Simulation summary

[r²SCAN] F at the Σ11 (113)[1-10] symmetric tilt grain boundary in bcc Mo, most stable interstitial site, one solute atom per 0.99 nm² (remark: this method missed its lab check): segregation energy from a substitutional site in bulk Mo (negative if bound) = -2.75 eV